Computed values

## OH-terminated amorphous HfO2 (6.7 OH nm⁻²), reaction OctPO3H2 → C8H18O3P* + H* (by O-H scission; OctPO3H2 = octylphosphonic acid), surface cell area 2.39 nm²
r²SCAN+rVV10 results
remark: one patch of a glass that a learned potential made
H–O separation at the saddle point for the bond that forms: 1.21 Å
O–Hf separation at the saddle point for the bond that forms: 2.12 Å
dTS(O–H) of the bond cleaved in the reaction: 1.20 Å
TS imaginary frequency (lower bound): 301 cm⁻¹